Calculated properties

- the reaction Rh(MeCp)(chd)* → Rh(MeCp)* + chd* on Rh(100), chd: 1,3-cyclohexadiene: harmonic transition-state theory on rev-vdW-DF2 (remark: this method missed its lab check on barriers; an adsorbed state has a lower form, perhaps behind a barrier; the path may rise further; only an estimate, as no saddle converged) log10(k<sub>f</sub>/s⁻¹) at 200 °C 7.3, log10(k<sub>f</sub>/s⁻¹) at 300 °C 8.2, log10(k<sub>f</sub>/s⁻¹) at 400 °C 8.8
- reaction Ru(CH2CHCH2)2(cod)* → Ru(cyclo[CCH2CH2CHCHCH2CH2CH])(CH2CHCH2)2* + H* on Ru(0001) precovered with 7.5 O per nm², 1.59 nm² cell, cod: 1,5-cyclooctadiene: harmonic transition-state theory on rev-vdW-DF2 (remark: this method missed its lab check on clean surfaces' barriers; the barrier may be too high, as the path starts above the reactants' lowest state; may be too fast, as any rise to the separated fragments isn't counted) log10(k<sub>f</sub>/s⁻¹) at 200 °C -0.1, log10(k<sub>f</sub>/s⁻¹) at 300 °C 2.1, log10(k<sub>f</sub>/s⁻¹) at 400 °C 3.7
- the reaction CH3CH2OH* → CH3CHOH* + H* on Ir(111) precovered with 2.9 PF3 per nm², 1.03 nm² cell: harmonic transition-state theory on rev-vdW-DF2 (remark: this method missed its lab check on clean surfaces' barriers) log10(k<sub>f</sub>/s⁻¹) at 200 °C 7.2, log10(k<sub>f</sub>/s⁻¹) at 300 °C 8.2, log10(k<sub>f</sub>/s⁻¹) at 400 °C 9.0, log10(k<sub>rev</sub>/s⁻¹) at 300 °C, per site at unit coverages 6.0